## Al2 P3 Sb1 [P3m1, No. 156]
DFT (LDA) results
remark: without LO-TO splitting
highest phonon wavenumber at q = 0 (without LO–TO splitting): 457 1/cm